AuI4Rb5 (space group I4/mmm), +0.5% (001) biaxial strain by optPBE-vdW => atomic volume 50.1 Å^3/atom
Cr3MnGa2 (space group P4mm) by r2SCAN meta-GGA => atomic volume 12.0 Å^3/atom
AuLiPd6Pt4 (space group I4/mmm) by HSE06 hybrid DFT => atomic volume 15.0 Å^3/atom
CHfNbSi (space group Pmn21) by PET-MAD-S 1.6 (machine-learned potential) (remark: without LO-TO splitting) => maximum zone-center phonon frequency (no LO-TO splitting) 654 cm^-1
CaGeMg (space group P63/mmc) by HSE06 hybrid DFT => lowest zone-centre optic mode frequency (negative when imaginary) -79.76 cm^-1
C4V3 (space group Immm) by HSE06 hybrid DFT => lowest zone-centre optic mode frequency (negative when imaginary) -170.4 cm^-1
Ca2LiOP (space group P4/mmm) by CAM-B3LYP => computed Eg^dir 3.991 eV
CoIr2 (space group P-3m1) by PBEsol+DMFT => computed energy gap 0.00 eV